Simulation summary

Formula  Symmetry  System  Theory  Remark  Isotropic hyperfine parameter a(⁶⁹Ga) [MHz]  ⁶⁹Ga anisotropic hyperfine parameter b (A∥ = a + 2b) [MHz]
beta-Ga2O3  -  complex formed by gallium-site beryllium and oxygen-site chlorine, charge +1, spin 1/2, on the Ga site with 4 O at a mean 1.84 Å and the O site with 3 Ga at a mean 1.91 Å, about C1 symmetry, nucleus: Ga with 4 O at 1.82 to 1.94 Å, 1.94 Å from the atom with the most spin  r2SCAN on HSE06 geometries  the isotropic part lacks core polarization; in a test radical the isotropic part was over 25% off the all-electron value  -60.3  1.23
wurtzite GaN  P63mc  Li on Ga's site next to Mn on Ga's site, charge -2, spin 2, about Cs symmetry, nucleus: Ga with 4 N at 1.89 to 1.97 Å, 3.13 Å from the atom with the most spin, mean of 2 alike  DD-PBE0 on HSE06 geometries  the isotropic part lacks core polarization  11.4  0.78
zinc-blende GaP  F-43m  N on P's site next to a vacancy of P, charge 0, spin 1/2, about C1 symmetry, nucleus: Ga with 4 P at 2.36 to 2.37 Å, 3.93 Å from the atom with the most spin  PBEsol on HSE06 geometries  this charge is never the stable one; the isotropic part lacks core polarization  82.4  4.04
zinc-blende AsGa  -  complex formed by gallium on the arsenic site and arsenic-site oxygen, charge 0, spin 1/2, about C1 symmetry, nucleus: Ga with 3 As at 2.46 to 2.50 Å and 1 Ga at 2.49 Å, 2.49 Å from the atom with the most spin  HSE  the isotropic part lacks core polarization  296  24.8